HSE run on RbKTlCl3 (space group P21/m) finished: calculated bandgap energy = 4.04 eV
HSE run on ScCoRu2C (space group P4/mmm) finished: calculated bandgap energy = 0.00 eV